{"formula": "trigonal Zr2IBr3", "sg": "P3m1", "case": "gap: HSE06, wavelength: 589, thickness: 500", "xc": "r²SCAN+rVV10 with independent particles and HSE06's gap, where absorption reaches 1 per μm", "remark": "by direct transitions alone, 0.92 eV above the indirect gap", "photon energy at α = 1 × 10⁴ cm⁻¹ [eV]": 1.52}
{"formula": "chalcopyrite-type ZnSiP2", "case": "gap: HSE06, wavelength: 589, thickness: 500", "xc": "r²SCAN with independent particles and HSE06's gap, where absorption reaches 1 per μm", "remark": "0.85 eV above the gap", "photon energy at α = 1 × 10⁴ cm⁻¹ [eV]": 2.91}
{"formula": "YBeScO4", "sg": "Pnma", "case": "gap: HSE06, wavelength: 589, thickness: 500", "xc": "r²SCAN with independent particles and HSE06's gap, where absorption reaches 1 per μm", "photon energy at α = 1 × 10⁴ cm⁻¹ [eV]": 6.37}
{"formula": "tetragonal WOBr4", "sg": "I4", "case": "gap: HSE06, wavelength: 589, thickness: 500", "xc": "r²SCAN+rVV10 with independent particles and HSE06's gap, where absorption reaches 1 per μm", "photon energy at α = 1 × 10⁴ cm⁻¹ [eV]": 1.81}
{"formula": "monoclinic Nb3LaO6", "sg": "Cm", "case": "gap: HSE06, wavelength: 589, thickness: 500", "xc": "r²SCAN with independent particles and HSE06's gap, where absorption reaches 1 per μm", "remark": "by direct transitions alone, 0.19 eV above the indirect gap", "photon energy at α = 1 × 10⁴ cm⁻¹ [eV]": 2.36}
{"formula": "tetragonal CoCa2H5", "sg": "I4mm", "case": "gap: HSE06, wavelength: 589, thickness: 500", "xc": "r²SCAN with independent particles and HSE06's gap, where absorption reaches 1 per μm", "remark": "by direct transitions alone, 0.23 eV above the indirect gap", "photon energy at α = 1 × 10⁴ cm⁻¹ [eV]": 1.47}
{"formula": "orthorhombic As2O3", "sg": "Fdd2", "case": "gap: HSE06, wavelength: 589, thickness: 500", "xc": "r²SCAN+rVV10 with independent particles and HSE06's gap, where absorption reaches 1 per μm", "remark": "by direct transitions alone, 0.30 eV above the indirect gap", "photon energy at α = 1 × 10⁴ cm⁻¹ [eV]": 5.33}
{"formula": "orthorhombic CdSeO3", "sg": "Pnma", "case": "gap: HSE06, wavelength: 589, thickness: 500", "xc": "r²SCAN with independent particles and HSE06's gap, where absorption reaches 1 per μm", "remark": "by direct transitions alone, 0.53 eV above the indirect gap", "photon energy at α = 1 × 10⁴ cm⁻¹ [eV]": 5.22}